{"compound": "tetragonal Nd₂Au₂Bi", "space_group": "P4/mbm", "method": "DFT-PBE", "ΔHf [eV/atom]": -0.81}
{"compound": "tetragonal Rb₂Tl₈S₅", "space_group": "I422", "method": "DFT-HSE06", "calculated E_gap [eV]": 0.73}
{"compound": "trigonal Cs₂NiMnCl₆", "space_group": "P3̄m1", "method": "r2SCAN+U+rVV10", "atomic volume [Å³ per atom]": 26.8}
{"compound": "rhombohedral LiLuMgSe₃", "space_group": "R3m", "method": "r2SCAN+rVV10", "calculated E_gap [eV]": 2.41}
{"compound": "hexagonal K₃FeTe₂O₉", "space_group": "P6₃/mmc", "method": "DFT-r2SCAN", "atomic volume [Å³ per atom]": 13.2}
{"compound": "tetragonal KCuF₄", "space_group": "P4/mbm", "method": "r2SCAN+rVV10", "crystallographic density Dx [g/cm3]": 3.67, "cohesive energy (E_coh) [eV/atom]": 3.66}
{"compound": "trigonal Cs₂Ta₄O₁₁", "space_group": "P3̄m1", "method": "DFT-r2SCAN", "magnetic moment [μ_B/atom]": 0.00}
{"compound": "PtGeTe", "space_group": "P213", "method": "r2SCAN+rVV10", "magnetic moment [μ_B/atom]": 0.00}
{"compound": "monoclinic Mg₂SnSiP₄", "space_group": "Pm", "method": "r2SCANh", "calculated E_gap [eV]": 1.29}
{"compound": "orthorhombic Mg₂Pt", "space_group": "Fddd", "method": "DFT-PBE", "crystallographic density Dx [g/cm3]": 7.04, "formation energy ΔEcp relative to the most competing phases [meV atom⁻¹]": 8, "cohesive energy (E_coh) [eV/atom]": 3.54, "DOS at EF [per eV per atom]": 0.35}
{"compound": "tetragonal YBe₂Si₂", "space_group": "I4/mmm", "system": "non-spin-polarized", "method": "DFT-r2SCAN", "ΔHf [eV/atom]": -0.34}
{"compound": "monoclinic MnVO₄", "space_group": "Cm", "method": "r2SCAN+U", "maximum on-site magnetic moment [μ_B]": 3.36, "Js [T]": 0.74, "energetic preference for ferromagnetism over the lowest-lying alternative ordering [meV per magnetic atom]": 2}